DFT results

Compound & Space group & System & Method & Remark & Result \\
\hline
Rb2Ba3Cu2Sb2S10 & P-1 & As substituting for S (next to 1 Sb), 1 in 20 & r2SCAN+D4 & doubtful: it includes the strain energy of another functional's geometry & substitution energy 2.72 eV \\
trigonal Ti$_3$CAsN & P$\bar{3}$m1 & substitutional P on the N site (P$_{\mathrm{N}}$), 1 in 8 & PBEsol & - & density of states within about 0.4 eV of the Fermi level 0.402 states/eV per atom \\